| Crystal | Symmetry | Case | Functional | Remark | Result |
|---|---|---|---|---|---|
| electron ionization of gaseous Se(OH)2 with neutral loss of Se(OH) to leave OH⁺ and 2 free electrons | - | - | r2SCAN-D4//ωB97X-D3(BJ) | not checked against measurements | reaction threshold energy from thermochemistry at 0 K 15.79 eV |
| elementary step AlH3Cl* + RuCl3* → RuHCl3* + AlH2Cl* on Al-terminated RuAl(100) | - | - | harmonic transition-state theory on RPBE//rev-vdW-DF2 | the barrier may be far too high, as the path may not begin at the reactant's lowest pose; no saddle was found on the path | log10 of the site-normalized backward rate constant in s⁻¹ at unit coverages, 300 °C 3.9 |
| adsorbed Al atom on C2/m CuAl(110) with Al termination | - | ideally truncated crystal, lowest-energy surface termination, cell angle beta of 125 degrees | r2SCAN | not checked against measurements; this ideal face wouldn't be stable in equilibrium | effective formation energy with chemical potentials set by the stoichiometric bulk crystal at 300 °C -0.09 eV |
| beta-Ga2O3 | - | missing Ga atom (V_Ga), Ga site, CN = 4 (O), d_avg = 1.84 Å, M = 2 μB (q = -1), 1 μB (q = -2), metastable at q = -2 | HISS | one charge is never the lowest (negative U); from an extrapolated curve; such barriers missed their lab check, and real ones can be far lower | ΔE_b for electron capture, q = -1 (classical, from potential energy curves along the configuration coordinate) 0.21 eV |
| the gas-phase abstraction In(CH3)3 + Cl → In(CH2)(CH3)2 + HCl | - | - | PW6B95-D3(BJ)//ωB97X-D3(BJ) | - | H(products) − H(reactants) at 298 K -11.0 kJ mol⁻¹ |
| a free-standing (101) film of 6 cation layers cut from tetragonal (P42/nmc) HfO2 | - | indexed on a 3.6 × 3.6 × 5.2 Å cell, bare, doped with 1 Al for Hf and 1 F for O per 45 Å² cell, dopants in the outermost cation layer | r2SCAN+rVV10 | not checked against measurements; the doped film is only metastable | solution energy (taking up corundum and HF and giving off monoclinic HfO2 and H2O) -0.950 eV per Al; dopant-induced shift in the vacuum-level step ΔE_vac (dopant side minus far side) 0.11 eV |
| the reaction Ru(acac)2(CO)2* + O* → Ru(acac)2(CO)* + CO2* on Ru(10-15) | - | acac: acetylacetonate | harmonic transition-state theory on optB88-vdW//rev-vdW-DF2 | the same calculation in rev-vdW-DF2 missed its lab check on barriers; only an estimate, as no saddle converged | log10 of the forward rate constant in s⁻¹ at 200 °C, per site at unit coverages -2.3; log10 of the forward rate constant in s⁻¹ at 300 °C, per site at unit coverages 0.6; log10 of the forward rate constant in s⁻¹ at 400 °C, per site at unit coverages 2.7; log10 of the site-normalized backward rate constant in s⁻¹ at unit coverages, 300 °C -12.8 |
| Zr2Si | I4/mcm, no. 140 | N at an interstitial site (N_i) | PBEsol + defect scattering theory | not checked against measurements | orientationally averaged specific residual resistivity (dilute limit) 45.7 μΩ cm per at.% |